DFT results

We ran r2SCAN+rVV10 on Au/Zn(0001) (single adatom) and found that its nearest-neighbour distance to Zn at the saddle point for the most facile hop is 2.51 angstrom, its height h at the TS of the most favorable hop, above the top atom of the clean surface is 2.12 angstrom, its q_Bader at the saddle point of the easiest hop is -0.54 e and its Hirshfeld spin moment (absolute value) of the diffusing adatom at the top of the lowest hopping barrier is 0.00 Bohr magnetons.